Compound & Symmetry & Method & Calculated least direct gap [eV] \\
\hline
Ag2SrSiS4 & I-42m & HSE06 & 2.39 \\
Sr$_3$AsCl$_3$ & Pm$\bar{3}$m, No. 221 & PBE & 1.70 \\